DFT results

| Compound | System | Theory | Remark | Result |
|---|---|---|---|---|
| Co diffusing along the Σ11 (332)[1-10] STGB of fcc Cu | - | r²SCAN | this method missed its lab check | Q = E$_{f}$ + E$_{m}$ along [1-10] (E$_{f}$ = 0 if no defect must form) 1.32 eV; Q = E$_{f}$ + E$_{m}$ along [11-3] (E$_{f}$ = 0 if no defect must form) 1.56 eV; minimum activation energy over directions, referenced to bulk diffusion -0.66 eV; activation energy in the easiest direction minus the bulk value, plus the segregation energy -0.66 eV |
| W diffusion along the Σ9 (221)[1-10] symmetric tilt grain boundary in fcc Rh | - | r²SCAN | this method missed its lab check | Q = E$_{f}$ + E$_{m}$ along [1-10] (E$_{f}$ = 0 if no defect must form) 2.56 eV; Q = E$_{f}$ + E$_{m}$ along [11-4] (E$_{f}$ = 0 if no defect must form) 2.66 eV; minimum activation energy over directions, referenced to bulk diffusion -1.62 eV; activation energy in the easiest direction minus the bulk value, plus the segregation energy -1.78 eV |
| Sc diffusion along the coincidence interface of Rh(111) with Al-terminated α-Al$_{2}$O$_{3}$(0001) | matched at 3:1 surface cells, rotated by 30°, Al2O3 strained by -2.2% and -2.2% | RPBE | the same calculation in r2SCAN missed its lab check; an idealized interface; the cell's two interfaces act on each other across the thin layer | Q = E$_{f}$ + E$_{m}$ along [-101] (E$_{f}$ = 0 if no defect must form) 2.28 eV; Q = E$_{f}$ + E$_{m}$ along [1-21] (E$_{f}$ = 0 if no defect must form) 2.28 eV; minimum activation energy over directions, referenced to bulk diffusion -0.96 eV; activation energy in the easiest direction minus the bulk value, plus the segregation energy -2.32 eV |